Calculated properties

the [Al(C6H6O7)(H2O)3]⁺ cation in water (octahedral, singlet, ligand bound by 1 alcohol OH and 2 carboxyl O, protonated at carboxyl O and coordinated alcohol O; ligand, in any protonation state: citrate) was studied in B3LYP-D4/C-PCM with no outer waters, where its shortest bond length from Al to the ligand's carboxyl O equals 1.837 Å, its longest bond length from Al to the ligand's carboxyl O equals 1.871 Å, its bond length from Al to the ligand's alcohol OH equals 1.948 Å, its shortest bond length from Al to water equals 1.899 Å and its longest bond length from Al to water equals 1.930 Å.